We ran LC-ωPBE-D3(BJ)/SMD//B3LYP-D4 on aqueous-phase HF2⁻-induced Zn–O cleavage of Zn(OH)(H2O)2–OSn(OH)3 (a cluster representing an oxide of In, Ga, Zn or Sn, such as IGZO or ITO) (extra explicit waters: 3, etchant: 1 M, path: new group binds to the metal first) (remark: this method missed its lab check; includes the metal's uptake of water; the metal may hold too few waters; forms with a further bridge, which can be much lower, were left out) and found that its Gibbs free energy of the reactant complex relative to the separated reactants at 25 °C is -89.6 kJ mol⁻¹, its Gibbs free energy of the first transition state (Zn-F bond formation) relative to the separated reactants at 25 °C is -79.9 kJ mol⁻¹, its relative free energy ΔG of IM1 at 25 °C (bond still intact, new ligand other than water at the metal centre, separated reactants taken as zero) is -115.5 kJ mol⁻¹, its free energy of the second transition state (formation of the Zn–F bond) relative to the isolated reactants at 25 °C is -94.9 kJ mol⁻¹, its relative Gibbs energy ΔG of INT2 (bond uncleaved, incoming non-water group bound to the metal, 25 °C, separated reactants as zero) is -107.7 kJ mol⁻¹ and its ΔG(separated reactants → Zn-O cleavage TS3) at 25 °C is -75.7 kJ mol⁻¹.
We ran ωB97M-V/C-PCM//B3LYP-D4 on Si–O bond cleavage in the hafnium silicate cluster model Si(OH)3–OHf(OH)3 by F⁻ in aqueous solution (with 3 extra explicit water molecules and 1 M etchant, via an associative route) (remark: this method missed its lab check; includes the metal's uptake of water; the metal may hold too few waters; forms with a further bridge, which can be much lower, were left out) and found that its Gibbs free energy of the reactant complex relative to the separated reactants at 25 °C is -80.4 kJ mol⁻¹, its Gibbs free energy of the first transition state (Si-F bond formation) relative to the separated reactants at 25 °C is -8.1 kJ mol⁻¹, its relative Gibbs energy of the intermediate adduct (25 °C, separated reactants taken as zero) is -50.8 kJ mol⁻¹, its relative free energy of TS2 at 25 °C (Si-O cleavage, separated reactants taken as zero) is -30.4 kJ mol⁻¹ and its Gibbs free energy change from the separated reactants to the product complex at 25 °C is -56.4 kJ mol⁻¹.
When Si–N bond scission by NH4⁺/HF2⁻ in water for the Si(NH2)3-N(SiH3)2 cluster model of silicon nitride (with 3 extra water molecules treated explicitly, 1 mol L⁻¹ preassembled etchant, via an associative pathway) is calculated with LC-ωPBE-D3(BJ)/SMD//B3LYP-D4 (remark: this method missed its lab check), the Gibbs free energy of the reactant complex relative to the separated reactants at 25 °C is 9.7 kJ mol⁻¹, the Gibbs free energy of the first transition state (Si-F bond formation) relative to the separated reactants at 25 °C is 28.4 kJ mol⁻¹, the free energy of intermediate 1 (adduct) at 25 °C with respect to the separated reactants is -28.5 kJ mol⁻¹, the Gibbs energy ΔG at 25 °C of transition state 2 (2 hydrogen transfers) referenced to infinitely separated reactants is 2.1 kJ mol⁻¹, the relative free energy at 25 °C of the adduct formed as the second intermediate, with the sum of the isolated reactants set to zero is -22.2 kJ mol⁻¹ and the free-energy change at 25 °C on going from the isolated reactants to the third transition state (formation of the Si-F bond) is -6.4 kJ mol⁻¹.
We ran ωB97M-V/SMD//B3LYP-D4 on the aqueous cleavage of the Si-H bond of Si(OH)3-H by F⁻ (3 further explicit waters, etchant at 1 mol/L, associative path) (remark: this method missed its lab check) and found that its Gibbs free energy of the reactant complex relative to the separated reactants at 25 °C is 11.4 kJ mol⁻¹, its Gibbs free energy of the first transition state (Si-F bond formation) relative to the separated reactants at 25 °C is 35.0 kJ mol⁻¹, its free energy of intermediate 1 (adduct) at 25 °C with respect to the separated reactants is 28.5 kJ mol⁻¹, its relative free energy of TS2 at 25 °C (Si-H cleavage, separated reactants taken as zero) is 73.9 kJ mol⁻¹, its G(INT2) − G(separated reactants) at 25 °C (bond broken, new group on the center) is 50.1 kJ mol⁻¹ and its Gibbs free energy change from the separated reactants to the product complex at 25 °C is -59.4 kJ mol⁻¹.
We ran LC-ωPBE-D3(BJ)/SMD//B3LYP-D4 on the NH3-aided reaction of SiF3-NHSiH3 (SiN cluster model) with liquid water to break the Si-N bond (with 3 extra explicit water molecules and 1 M etchant, via an associative route) (remark: this method missed its lab check) and found that its Gibbs free energy of the reactant complex relative to the separated reactants at 25 °C is 25.9 kJ mol⁻¹, its free energy of intermediate 1 (adduct) at 25 °C with respect to the separated reactants is 5.6 kJ mol⁻¹, its relative free energy at 25 °C of the adduct formed as the second intermediate, with the sum of the isolated reactants set to zero is -42.1 kJ mol⁻¹, its Gibbs free energy change at 25 °C from the isolated reactants to the third transition state (transfer of hydrogen) is -11.0 kJ mol⁻¹, its G(INT3, adduct) − G(separated reactants) at 25 °C is -17.4 kJ mol⁻¹ and its free energy of the adduct INT4 relative to the isolated reactants at 25 °C is -13.8 kJ mol⁻¹.
We ran ωB97M-V/C-PCM//B3LYP-D4 on the aqueous cleavage of the Si-C bond of Si(OSiH3)2(OH)-CH3 (a cluster model of a low-k organosilicate) by water (3 further explicit waters, in pure water, associative path) (remark: this method missed its lab check) and found that its Gibbs free energy of the reactant complex relative to the separated reactants at 25 °C is 18.4 kJ mol⁻¹, its ΔG‡(TS1) relative to separated reactants (Si–O formation + 2 H transfers, 25 °C) is 119.8 kJ mol⁻¹, its relative Gibbs energy of the intermediate adduct (25 °C, separated reactants taken as zero) is 116.9 kJ mol⁻¹, its G(TS2) − ΣG(isolated reactants) for Si–C bond breaking with H transfer at 25 °C is 211.6 kJ mol⁻¹ and its Gibbs free energy change from the separated reactants to the product complex at 25 °C is -69.1 kJ mol⁻¹.
When the wet-etch step in which HF in water breaks the Ge-Si bond of the SiGe cluster model GeF3-SiH3 (with 3 extra explicit water molecules and 1 M etchant, via an associative route) is calculated with LC-ωPBE-D3(BJ)/SMD//B3LYP-D4 (remark: this method missed its lab check), the Gibbs free energy of the reactant complex relative to the separated reactants at 25 °C is 18.8 kJ mol⁻¹, the ΔG‡(TS1) vs. separated reactants (Ge–F formation + H transfer, 25 °C) is 20.0 kJ mol⁻¹, the relative Gibbs energy of the intermediate adduct (25 °C, separated reactants taken as zero) is 12.6 kJ mol⁻¹, the Gibbs energy of the second transition state relative to the separated reactants (Ge-O forms, Ge-Si breaks and H transfer, 25 °C) is 184.0 kJ/mol and the Gibbs free energy change from the separated reactants to the product complex at 25 °C is -13.2 kJ mol⁻¹.
We ran LC-ωPBE-D3(BJ)/SMD//B3LYP-D4 on the aqueous cleavage of the Sn-O bond of Sn(OH)3-OZn(OH)(H2O)2 (a cluster model of an oxide of In, Ga, Zn or Sn, such as IGZO or ITO) by HF with H3O⁺ (3 additional explicit water molecules, 1 M preassociated etchant, incoming ligand binds to the metal first) (remark: this method missed its lab check; includes the metal's uptake of water; the metal may hold too few waters; forms with a further bridge, which can be much lower, were left out) and found that its Gibbs free energy of the reactant complex relative to the separated reactants at 25 °C is -129.5 kJ mol⁻¹, its Gibbs free energy of the first transition state (Sn-F bond formation) relative to the separated reactants at 25 °C is -112.6 kJ mol⁻¹, its relative free energy ΔG of IM1 at 25 °C (bond still intact, new ligand other than water at the metal centre, separated reactants taken as zero) is -174.2 kJ mol⁻¹, its Gibbs energy ΔG at 25 °C of transition state 2 (2 hydrogen transfers) referenced to infinitely separated reactants is -138.5 kJ mol⁻¹, its relative Gibbs energy ΔG of INT2 (bond uncleaved, incoming non-water group bound to the metal, 25 °C, separated reactants as zero) is -137.4 kJ mol⁻¹ and its Gibbs free energy change from the separated reactants to the product complex at 25 °C is -150.9 kJ mol⁻¹.
We ran PBE0-D3(BJ)/SMD//B3LYP-D4 on the aqueous cleavage of the Sc-N bond of Sc(OH)2(H2O)-NHSc(OH)2(H2O) (a cluster model of ScN) by water (3 further explicit waters, in pure water, hydrolysis) (remark: this method missed its lab check; includes the metal's uptake of water; the metal may hold too few waters; forms with a further bridge, which can be much lower, were left out) and found that its Gibbs free energy of the reactant complex relative to the separated reactants at 25 °C is -51.9 kJ mol⁻¹, its Gibbs energy of the transition state relative to the separated reactants (Sc-N breaks and H transfer, 25 °C) is -5.5 kJ/mol and its Gibbs free energy change from the separated reactants to the product complex at 25 °C is -99.4 kJ mol⁻¹.
We ran LC-ωPBE-D3(BJ)/SMD//B3LYP-D4 on wet-chemical scission of the organosilicate low-k model compound Si(OSiH3)2(CH3)–OSiH3 at its Si–O bond by OH⁻ plus N(CH3)4⁺ in aqueous medium (with 3 extra water molecules treated explicitly, 1 mol L⁻¹ preassembled etchant, via an associative pathway) (remark: this method missed its lab check) and found that its Gibbs free energy of the reactant complex relative to the separated reactants at 25 °C is 32.2 kJ mol⁻¹, its Gibbs free energy of the first transition state (Si-O bond formation) relative to the separated reactants at 25 °C is 58.6 kJ mol⁻¹, its relative Gibbs energy of the intermediate adduct (25 °C, separated reactants taken as zero) is 20.1 kJ mol⁻¹, its relative free energy of TS2 at 25 °C (Si-O cleavage, separated reactants taken as zero) is 38.0 kJ mol⁻¹ and its Gibbs free energy change from the separated reactants to the product complex at 25 °C is -11.2 kJ mol⁻¹.
We ran r²SCAN-D4/SMD//B3LYP-D4 on the breaking of the Ge-Si bond in a cluster model of SiGe, GeH2(SiH3)-SiH3, on reaction with H2F3⁻ in the aqueous phase (microsolvated by 3 additional H2O, c(etchant) = 1 mol/L, direct path without an adduct) (remark: this method missed its lab check) and found that its Gibbs free energy of the reactant complex relative to the separated reactants at 25 °C is 30.9 kJ mol⁻¹, its ΔG‡ relative to separated reactants (Ge–F forming, Ge–Si breaking, 2 H transfers, 25 °C) is 160.7 kJ mol⁻¹ and its Gibbs free energy change from the separated reactants to the product complex at 25 °C is 32.6 kJ mol⁻¹.
When the aqueous oxidation of the Si-B bond of SiH2(OH)-BH3⁻ (a cluster model of boron-doped silicon) by peracetic acid (3 further explicit waters, etchant at 1 mol/L, one-step oxidation) is calculated with r²SCAN-D4/SMD//B3LYP-D4 (remark: this method missed its lab check), the Gibbs free energy of the reactant complex relative to the separated reactants at 25 °C is 13.6 kJ mol⁻¹, the Gibbs free energy of the transition state (Si–O and B–O formation, Si–B and O–O cleavage) relative to the separated reactants at 25 °C is 52.6 kJ mol⁻¹ and the Gibbs free energy change from the separated reactants to the product complex at 25 °C is -470.1 kJ mol⁻¹.
When aqueous hydrolysis of Si(CH3)3-OCH2CH3 at the Si–O linkage (adduct-free direct route in pure H₂O, 3 explicit waters in addition to the reactants) is calculated with PBE0-D3(BJ)/SMD//B3LYP-D4 (remark: this method missed its lab check), the Gibbs free energy of the reactant complex relative to the separated reactants at 25 °C is 18.9 kJ mol⁻¹, the Gibbs free energy of the transition state (Si–O formation, Si–O cleavage and 4 H transfers) relative to the separated reactants at 25 °C is 143.3 kJ mol⁻¹ and the Gibbs free energy change from the separated reactants to the product complex at 25 °C is 9.2 kJ mol⁻¹.
We ran ωB97M-V/C-PCM//B3LYP-D4 on the cleavage of the Zr–O bond by H2O2 (O–O bond retained) in water for the Zr(OH)3-OZr(OH)3 cluster model of ZrO2 (extra explicit waters: 3, etchant: 1 M, path: new group binds to the metal first) (remark: this method missed its lab check; includes the metal's uptake of water; the metal may hold too few waters; forms with a further bridge, which can be much lower, were left out) and found that its Gibbs free energy of the reactant complex relative to the separated reactants at 25 °C is -65.3 kJ mol⁻¹, its Gibbs free energy of the first transition state (Zr-O bond formation) relative to the separated reactants at 25 °C is -56.6 kJ mol⁻¹, its relative free energy ΔG of IM1 at 25 °C (bond still intact, new ligand other than water at the metal centre, separated reactants taken as zero) is -93.3 kJ mol⁻¹, its relative Gibbs energy of TS2 (hydrogen transfer, 25 °C, separated reactants as zero) is -90.9 kJ mol⁻¹, its relative Gibbs energy ΔG of INT2 (bond uncleaved, incoming non-water group bound to the metal, 25 °C, separated reactants as zero) is -119.1 kJ mol⁻¹ and its Gibbs free energy at 25 °C of the 3rd activated complex (Zr-O bond making plus 3 hydrogen transfers) minus that of the isolated reactants is -84.3 kJ mol⁻¹.
We ran ωB97M-V/C-PCM//B3LYP-D4 on Ge–Ge bond cleavage in the SiGe cluster model Ge(GeH3)(SiH3)(OH)-GeH3 by HF2⁻ in aqueous solution (microsolvated by 3 additional H2O, c(etchant) = 1 mol/L, direct path without an adduct) (remark: this method missed its lab check) and found that its Gibbs free energy of the reactant complex relative to the separated reactants at 25 °C is 26.1 kJ mol⁻¹, its Gibbs energy of the first intermediate relative to the separated reactants (with the bond broken and a new group on the center, 25 °C) is 113.0 kJ/mol, its relative Gibbs energy of TS2 at 25 °C (forming Ge–F bond, 3 H transfers, separated reactants = 0) is 151.1 kJ mol⁻¹, its G(INT2) − G(separated reactants) at 25 °C (bond broken, new group on the center) is 130.7 kJ mol⁻¹, its Gibbs free energy of TS3 (2 H transfers) relative to the separated reactants at 25 °C is 140.2 kJ mol⁻¹ and its Gibbs free energy change from the separated reactants to the product complex at 25 °C is 34.4 kJ mol⁻¹.
We ran LC-ωPBE-D3(BJ)/SMD//B3LYP-D4 on the splitting of the Si–Cl bond in SiH(SiH3)2–Cl (a cluster mimicking Si after halogen-based etching) on reaction with HF under aqueous conditions (with 3 extra explicit water molecules and 1 M etchant, via an associative route) (remark: this method missed its lab check) and found that its Gibbs free energy of the reactant complex relative to the separated reactants at 25 °C is 28.1 kJ mol⁻¹, its ΔG‡(TS1) relative to separated reactants (Si–F formation + 2 H transfers, 25 °C) is 34.4 kJ mol⁻¹, its relative Gibbs energy of the intermediate adduct (25 °C, separated reactants taken as zero) is 8.4 kJ mol⁻¹ and its Gibbs free energy change from the separated reactants to the product complex at 25 °C is -2.7 kJ mol⁻¹.
We ran PBE0-D3(BJ)/SMD//B3LYP-D4 on Si–C bond cleavage in the SiC or SiCO cluster model Si(CH2SiH3)2F-CH2SiH3 by OH⁻ in aqueous solution (with 3 extra explicit water molecules and 1 M etchant, via an associative route) (remark: this method missed its lab check) and found that its Gibbs free energy of the reactant complex relative to the separated reactants at 25 °C is 34.7 kJ mol⁻¹, its Gibbs free energy of the first transition state (Si-O bond formation) relative to the separated reactants at 25 °C is 53.9 kJ mol⁻¹, its relative Gibbs energy of the intermediate adduct (25 °C, separated reactants taken as zero) is 23.9 kJ mol⁻¹, its G(TS2) − ΣG(isolated reactants) for Si–C bond breaking with H transfer at 25 °C is 108.6 kJ mol⁻¹ and its Gibbs free energy change from the separated reactants to the product complex at 25 °C is -81.1 kJ mol⁻¹.
When the aqueous cleavage of the Si-N bond of Si(OH)3-NHSi(OH)3 (a cluster model of silicon nitride) by water (3 further explicit waters, in pure water, associative path) is calculated with ωB97M-V/C-PCM//B3LYP-D4 (remark: this method missed its lab check), the Gibbs free energy of the reactant complex relative to the separated reactants at 25 °C is 3.4 kJ mol⁻¹, the Gibbs free energy of the first transition state (Si-O bond formation) relative to the separated reactants at 25 °C is 69.1 kJ mol⁻¹, the free energy of intermediate 1 (adduct) at 25 °C with respect to the separated reactants is 68.9 kJ mol⁻¹, the Gibbs energy ΔG at 25 °C of transition state 2 (2 hydrogen transfers) referenced to infinitely separated reactants is 82.6 kJ mol⁻¹, the relative free energy at 25 °C of the adduct formed as the second intermediate, with the sum of the isolated reactants set to zero is 20.3 kJ mol⁻¹ and the ΔG(separated reactants → Si-N cleavage TS3) at 25 °C is 21.7 kJ mol⁻¹.
When the breaking of the Si-O bond in a cluster model of SiO2, Si(OH)3-OSi(OH)3, on reaction with OH⁻ in the aqueous phase (1 further explicit water, etchant at 1 mol/L, associative path) is calculated with LC-ωPBE-D3(BJ)/SMD//B3LYP-D4 (remark: this method missed its lab check; with so few waters the separated reactants lie too high, so the etchant seems too reactive), the Gibbs free energy of the reactant complex relative to the separated reactants at 25 °C is -49.5 kJ mol⁻¹, the Gibbs free energy of the first transition state (Si-O bond formation) relative to the separated reactants at 25 °C is 5.1 kJ mol⁻¹, the relative Gibbs energy of the intermediate adduct (25 °C, separated reactants taken as zero) is -27.8 kJ mol⁻¹, the relative free energy of TS2 at 25 °C (Si-O cleavage, separated reactants taken as zero) is -8.2 kJ mol⁻¹ and the Gibbs free energy change from the separated reactants to the product complex at 25 °C is -35.7 kJ mol⁻¹.
We ran ωB97M-V/C-PCM//B3LYP-D4 on the aqueous cleavage of the Zr-O bond of Zr(OH)3-OSi(OH)3 (a cluster model of a silicate of Zr) by water (hydrolytic cleavage in neat water with 3 additional explicit waters) (remark: this method missed its lab check; includes the metal's uptake of water; the metal may hold too few waters; forms with a further bridge, which can be much lower, were left out) and found that its Gibbs free energy of the reactant complex relative to the separated reactants at 25 °C is -58.1 kJ mol⁻¹, its free energy barrier to Zr–O bond breaking measured from the isolated reactants at 25 °C is 5.7 kJ mol⁻¹ and its Gibbs free energy change from the separated reactants to the product complex at 25 °C is -26.7 kJ mol⁻¹.
We ran LC-ωPBE-D3(BJ)/SMD//B3LYP-D4 on the aqueous cleavage of the Si-O bond of Si(OSiH3)3-OSiH3 (a cluster model of SiO2) by H3PO4 (3 further explicit waters, etchant at 1 mol/L, associative path) (remark: this method missed its lab check) and found that its Gibbs free energy of the reactant complex relative to the separated reactants at 25 °C is 29.8 kJ mol⁻¹, its free energy of intermediate 1 (adduct) at 25 °C with respect to the separated reactants is 63.1 kJ mol⁻¹, its relative Gibbs energy of TS2 (hydrogen transfer, 25 °C, separated reactants as zero) is 70.2 kJ mol⁻¹, its relative free energy at 25 °C of the adduct formed as the second intermediate, with the sum of the isolated reactants set to zero is 72.0 kJ mol⁻¹ and its Gibbs free energy change from the separated reactants to the product complex at 25 °C is 33.7 kJ mol⁻¹.
When the reaction of Ge(OH)3-OH with the HF2⁻ ion in water that breaks the Ge-O bond (with 3 extra explicit water molecules and 1 M etchant, via an associative route) is calculated with PBE0-D3(BJ)/SMD//B3LYP-D4 (remark: this method missed its lab check), the Gibbs free energy of the reactant complex relative to the separated reactants at 25 °C is 6.6 kJ mol⁻¹, the Gibbs free energy of the first transition state (Ge-F bond formation) relative to the separated reactants at 25 °C is 30.4 kJ mol⁻¹, the free energy of intermediate 1 (adduct) at 25 °C with respect to the separated reactants is 12.5 kJ mol⁻¹, the Gibbs energy ΔG at 25 °C of transition state 2 (2 hydrogen transfers) referenced to infinitely separated reactants is 21.1 kJ mol⁻¹, the relative free energy at 25 °C of the adduct formed as the second intermediate, with the sum of the isolated reactants set to zero is 16.0 kJ mol⁻¹ and the ΔG(separated reactants → Ge-O cleavage TS3) at 25 °C is 25.2 kJ mol⁻¹.
We ran DLPNO-CCSD(T)/CBS//B3LYP-D4 plus ωB97M-V/SMD solvation on the aqueous reaction of water with the GaAs model cluster Ga(OH)2(H2O)-AsH2 that breaks the Ga–As bond (hydrolytic cleavage in neat water with 3 additional explicit waters) (remark: this method missed its lab check; includes the metal's uptake of water; the metal may hold too few waters) and found that its Gibbs free energy of the reactant complex relative to the separated reactants at 25 °C is 6.0 kJ mol⁻¹, its Gibbs energy at 25 °C of the hydrogen-transfer transition state TS1 with respect to the infinitely separated reactants is 86.8 kJ mol⁻¹, its G(intermediate) − G(separated reactants) at 25 °C (bond intact, no new metal-bound group other than water) is 38.0 kJ mol⁻¹ and its Gibbs free energy change from the separated reactants to the product complex at 25 °C is 7.7 kJ mol⁻¹.
We ran ωB97M-V/C-PCM//B3LYP-D4 on Si–C bond cleavage by aqueous F⁻ in the low-k organosilicate cluster model Si(OSiH3)3-CH3 (with 3 extra explicit water molecules and 1 M etchant, via an associative route) (remark: this method missed its lab check) and found that its Gibbs free energy of the reactant complex relative to the separated reactants at 25 °C is 48.1 kJ mol⁻¹, its Gibbs free energy of the first transition state (Si-F bond formation) relative to the separated reactants at 25 °C is 57.4 kJ mol⁻¹, its relative Gibbs energy of the intermediate adduct (25 °C, separated reactants taken as zero) is 44.1 kJ mol⁻¹, its Gibbs energy of the second transition state relative to the separated reactants (Si-O forms, Si-C breaks and H transfer, 25 °C) is 184.1 kJ/mol and its Gibbs free energy change from the separated reactants to the product complex at 25 °C is -67.6 kJ mol⁻¹.